| Crystal | Symmetry | Method | Computed band gap [eV] |
|---|---|---|---|
| Na2ZnSiO4 | Pna21 | DFT (r2SCAN) | 3.84 |
| MgTi3S6 | P-3m1 | hybrid DFT (HSE06) | 0.68 |
| laurionite-type Sr(OH)I | - | hybrid DFT (HSE06) | 4.87 |
| Fr4RbP4 | Cm | r²SCAN+rVV10 | 0.14 |